Calculated properties

compound	case	method	remark	stored energy E_stored of the displacement damage after structural relaxation [eV]
B1 N1	N primary knock-on atom (PKA), h-BN structure, bonded to 3 B, 192-atom cell, 0 K, r2SCAN+rVV10 lattice parameters, PKA direction [1 -0.55 -0.45 -0.43] in four-index notation, 45° off-bond, 0.6 Å impact parameter on the N atom 5.0 Å ahead, individual trajectory, recoil energy 24.8 eV	RPBE on r2SCAN geometries	not checked against measurements	8.90